Simulation summary

r2SCAN meta-GGA gives Ba3Ta2Si2N8 in Pca21 a bulk modulus of 82 GPa.

r2SCAN meta-GGA gives Ba4Ru2O9 in P63/mmc a largest atomic moment of 1.40 μB, a magnetisation of 0.00 T and a lead of parallel spins over the best other order of -32.6 meV per magnetic atom.

r²SCAN+U predicts that Rb4PbTiO6 in C2/m has a formation energy of -2.01 eV/atom.

Boltzmann equation in PET-MAD, on a structure that the potential relaxed and DFT didn't predicts that ZnGa3GeP5 in R3m (temperature: 300) has a share of the lattice thermal conductivity that is tunnelling between modes at 300 K by the Boltzmann equation in a learned potential of 0.66 %, a share of the heat-carrying phonons' scattering that is by four-phonon collisions at 300 K by the Boltzmann equation in a learned potential of 11.5 %, a free path beyond which half of the heat is carried at 300 K by the Boltzmann equation in a learned potential of 285.4 nm, a lattice thermal conductivity along a at 300 K by the Boltzmann equation in a learned potential of 33.87 W/(m K), a lattice thermal conductivity along b at 300 K by the Boltzmann equation in a learned potential of 33.87 W/(m K) and a lattice thermal conductivity along c at 300 K by the Boltzmann equation in a learned potential of 24.29 W/(m K).

r²SCAN+rVV10 predicts that TmAgGeTe3 in P3m1 has a density of 7.29 g/cm³ and an energy above competing phases of 63 meV/atom.

r2SCAN meta-GGA predicts that Li2In3AlGe2Sb2 in C2 has a density of 5.04 g/cm³, an energy above competing phases of 31 meV/atom and a cohesive energy of 2.95 eV/atom.

r2SCAN meta-GGA gives Co2NiGaGe2 in Cmmm (spin-orbit: if heavy) a resistivity at 300 K of a square wire 8 nm wide in r2SCAN, with any correction for spin-orbit coupling of 4.9 μΩ cm.

Boltzmann equation in PET-OMat, on a structure that the potential relaxed and DFT didn't predicts that CsRbIr2Ta2O12 in Imm2 (temperature: 300) has a mean width of the phonons, as a share of their frequency, at 300 K by the Boltzmann equation in a learned potential of 5.87 %, a share of the lattice thermal conductivity that is tunnelling between modes at 300 K by the Boltzmann equation in a learned potential of 36.55 %, a share of the heat-carrying phonons' scattering that is by four-phonon collisions at 300 K by the Boltzmann equation in a learned potential of 15.6 % and a free path beyond which half of the heat is carried at 300 K by the Boltzmann equation in a learned potential of 2.4 nm.

r2SCAN meta-GGA predicts that Zr3CdO(130) in Cmcm has a work function of 3.70 eV.

Eliashberg theory (on r²SCAN's linear response, with PBEsol's spin-orbit correction) gives ZrHg3 in Pm-3m (spin-orbit: if heavy) a coherence length without defects in r2SCAN, with any correction for spin-orbit coupling of 218 nm and a product of λ and the phonons' mean square energy in r2SCAN, with any correction for spin-orbit coupling of 59 meV².

anisotropic Eliashberg theory in r²SCAN predicts that BeNbTe in Cmcm has a superconducting temperature by anisotropic Eliashberg theory in r2SCAN of 6.7 K.

r2SCAN meta-GGA gives Bi3S4Cl(30-1) in P21/m a surface energy of 0.20 J/m2.